Simulation summary

Within r2SCAN+rVV10, La4As2PS [P2/m] is found to have a free-carrier plasma energy without interband screening of 3.36 eV, a lowest plasmon energy of 1.06 eV, an above-plasmon transparency window width of 0.37 eV, a solar absorptivity of the opaque material of 67 %, a VLT (10 nm film) of 50 % and a width of the photon-energy range with hyperbolic dispersion of 0.00 eV.
orthorhombic AlLa₁₂Si₅ [Immm] was studied in r²SCAN, where its real part ε_1 of the complex permittivity for 633 nm light equals -2.5 and its ε_2 at 633 nm equals 21.
Within r²SCAN, hexagonal AlPdHf [P6̄2m] is found to have a free-carrier plasma energy without interband screening of 2.94 eV, a lowest principal unscreened plasma frequency of 0.99 eV, a lowest plasmon energy of 16.31 eV, a solar absorptivity of the opaque material of 43 %, a VLT (10 nm film) of 17 % and a width of the photon-energy range with hyperbolic dispersion of 0.33 eV.
Within r²SCAN, tetragonal MnCrYbP₂ [I4̄m2] is found to have a magnetic moment per atom of 0.17 μB/atom.
cubic Y₄SiS₃ [Pm3̄m] was studied in r²SCAN, where its formation energy equals -1.98 eV atom⁻¹.
orthorhombic SnAl₂Ce₂ [Cmcm] was studied in r²SCAN, where its mean atomic volume equals 27.1 Å³ per atom.
Within r²SCAN, orthorhombic SnMnLiS₄ [Imma] is found to have a mean atomic volume of 20.2 Å³ per atom.
orthorhombic RhNiMgO₄ [Imma] was studied in r2SCAN+U, where its bulk-to-shear modulus ratio equals 3.00, its longitudinal sound velocity equals 6.66 km/s, its S-wave velocity V_S equals 3.20 km/s, its Debye velocity equals 3.60 km/s, its Debye characteristic temperature equals 485 K and its glass limit of κ_lat equals 1.5 W m-1 K-1.
Within r²SCAN, tetragonal PdRh₂MgB [P4/mmm] is found to have a magnitude of e²qQ/h at the B site of 0.380 MHz and a highest NQR transition frequency for B of 0.190 MHz.
monoclinic Bi₂Pd₄Ba₃ [C2/m] was studied in r2SCAN+rVV10, where its interband contribution to ε_2 at 3 eV equals 9.4 and its interband contribution to ε_2 at 5 eV equals 7.0.
Within r2SCAN+rVV10, monoclinic Hg₅At₂ [C2/m] is found to have a mean atomic volume of 32.1 Å³ per atom.
tetragonal MgSrGe [P4/nmm] was studied in r²SCAN, where its color coordinate L* equals 77, its CIELAB a* (+ red, − green) equals -4, its colour coordinate b* equals -4 and its chroma in the CIE L*a*b* colour space equals 5.
La6SiP2Te3 [C2/m] was studied in r2SCAN+rVV10 (remark: metallic, and in good metals electrons carry most of the heat), where its bulk-to-shear modulus ratio equals 1.77, its longitudinal sound velocity equals 4.44 km/s, its S-wave velocity V_S equals 2.52 km/s, its Debye velocity equals 2.80 km/s, its Debye characteristic temperature equals 265 K and its glass limit of κ_lat equals 0.53 W m-1 K-1.
monoclinic MnCe₂Rb₂Se₆ [C2/m] was studied in r2SCAN+rVV10 shifted to the HSE06 gap, where its refractive index along the b axis at 589 nm equals 2.10, its refractive index at 589 nm normal to the bc plane equals 2.29 and its real part of the refractive index for E ∥ c at 589 nm equals 2.36.
Within r2SCAN+U shifted to the HSE06 gap, monoclinic V₃Na₃O₈ [C2/m] is found to have an absorption threshold for vertical transitions at α = 1 μm⁻¹ of 3.59 eV, a theoretical absorption onset energy minus bandgap of 0.63 eV, an absorption threshold for vertical transitions at α = 10 μm⁻¹ of 3.67 eV, a direct optical absorption coefficient α at λ = 589 nm of 0.00 per μm and a theoretical maximum power conversion efficiency of a 0.5 μm thick solar cell from direct absorption of 1.4 %.
tetragonal Al₄Au₃CuBa₂ [P4̄m2] was studied in r²SCAN, where its interband contribution to ε_2 at 0.5 eV equals 86, its interband contribution to ε_2 at 0.75 eV equals 43, its interband contribution to ε_2 at 1 eV equals 32, its interband contribution to ε_2 at 1.25 eV equals 31, its interband contribution to ε_2 at 1.5 eV equals 26 and its interband contribution to ε_2 at 2 eV equals 16.